{"formula": "Cs3TlBi2", "sg": "Ibam, #72", "xc": "r²SCAN+rVV10", "elastic constant (C11) [GPa]": 13.0, "elastic constant (C12) [GPa]": 8.3, "elastic constant (C13) [GPa]": 4.1, "elastic constant (C22) [GPa]": 22.2, "elastic constant (C23) [GPa]": 8.5, "elastic constant (C33) [GPa]": 24.4}
{"formula": "CuAgAl2", "sg": "Cmcm, #63", "xc": "r2SCAN", "elastic constant (C11) [GPa]": 152, "elastic constant (C12) [GPa]": 74.3, "elastic constant (C13) [GPa]": 112, "elastic constant (C22) [GPa]": 116, "elastic constant (C23) [GPa]": 93.3, "elastic constant (C33) [GPa]": 157}
{"formula": "PtAuTeO6", "sg": "C2/c", "xc": "r2SCAN", "elastic constant (C11) [GPa]": 268, "elastic constant (C12) [GPa]": 139, "elastic constant (C13) [GPa]": 80.0, "elastic constant (C22) [GPa]": 234, "elastic constant (C23) [GPa]": 68.8, "elastic constant (C33) [GPa]": 119}
{"formula": "Sr4Ca3Mg", "sg": "P4/mmm, #123", "xc": "r2SCAN", "elastic constant (C11) [GPa]": 26.4, "elastic constant (C12) [GPa]": 7.1, "elastic constant (C13) [GPa]": 13.7, "elastic constant (C33) [GPa]": 18.8, "elastic constant (C44) [GPa]": 13.5, "elastic constant (C66) [GPa]": 8.2}
{"formula": "HfPt9Al2", "sg": "P4/mmm, #123", "xc": "r2SCAN", "elastic constant (C11) [GPa]": 347, "elastic constant (C12) [GPa]": 198, "elastic constant (C13) [GPa]": 197, "elastic constant (C33) [GPa]": 348, "elastic constant (C44) [GPa]": 117, "elastic constant (C66) [GPa]": 116}
{"formula": "Sc3NiGe3", "sg": "C2/m, #12", "xc": "r2SCAN", "elastic constant (C44) [GPa]": 74.6, "elastic constant (C55) [GPa]": 60.5, "elastic constant (C66) [GPa]": 67.8, "elastic constant (C15) [GPa]": 0.7, "elastic constant (C25) [GPa]": 3.4, "elastic constant (C35) [GPa]": 2.1}
{"formula": "Mg3AgGa2", "sg": "P4/mmm, #123", "xc": "r2SCAN", "elastic constant (C11) [GPa]": 72.2, "elastic constant (C12) [GPa]": 52.9, "elastic constant (C13) [GPa]": 51.8, "elastic constant (C33) [GPa]": 71.6, "elastic constant (C44) [GPa]": 32.4, "elastic constant (C66) [GPa]": 30.5}
{"formula": "ordered MgTe0.2Se0.8", "sg": "I-4m2, #119", "xc": "r²SCAN+rVV10", "elastic constant (C11) [GPa]": 75.5, "elastic constant (C12) [GPa]": 27.5, "elastic constant (C13) [GPa]": 42.0, "elastic constant (C33) [GPa]": 57.9, "elastic constant (C44) [GPa]": 23.3, "elastic constant (C66) [GPa]": 9.9}
{"formula": "Na2PdF4", "sg": "P2_1/c, #14", "xc": "r2SCAN", "elastic constant (C46) [GPa]": 1.7}
{"formula": "Mg5P8", "sg": "C2/m, #12", "xc": "r2SCAN", "elastic constant (C44) [GPa]": 43.9, "elastic constant (C55) [GPa]": 46.9, "elastic constant (C66) [GPa]": 45.3, "elastic constant (C15) [GPa]": 0.3, "elastic constant (C25) [GPa]": 2.6, "elastic constant (C35) [GPa]": 0.1}
{"formula": "ordered TiPtGe0.5Si0.5", "sg": "Pm, #6", "xc": "r2SCAN", "elastic constant (C46) [GPa]": 21.5}
{"formula": "Hf2Nb3P2", "sg": "C2/m, #12", "xc": "r2SCAN", "elastic constant (C11) [GPa]": 257, "elastic constant (C12) [GPa]": 121, "elastic constant (C13) [GPa]": 139, "elastic constant (C22) [GPa]": 290, "elastic constant (C23) [GPa]": 138, "elastic constant (C33) [GPa]": 264}
{"formula": "Sc2MnSi", "sg": "Amm2, #38", "xc": "r2SCAN", "elastic constant (C44) [GPa]": 35.5, "elastic constant (C55) [GPa]": 68.8, "elastic constant (C66) [GPa]": 82.6}
{"formula": "YInSn", "sg": "Cmcm, #63", "xc": "r2SCAN", "elastic constant (C11) [GPa]": 109, "elastic constant (C12) [GPa]": 31.2, "elastic constant (C13) [GPa]": 63.7, "elastic constant (C22) [GPa]": 91.9, "elastic constant (C23) [GPa]": 27.5, "elastic constant (C33) [GPa]": 112}
{"formula": "Ta2CoSi2", "sg": "C2/m, #12", "xc": "r2SCAN", "elastic constant (C46) [GPa]": 3.6}
{"formula": "Tl2Pb(SeO4)2", "sg": "R-3m", "xc": "r²SCAN+rVV10", "elastic constant (C11) [GPa]": 65.1, "elastic constant (C12) [GPa]": 44.6, "elastic constant (C13) [GPa]": 33.4, "elastic constant (C33) [GPa]": 71.3, "elastic constant (C44) [GPa]": 16.4, "elastic constant (C14) [GPa]": 1.0}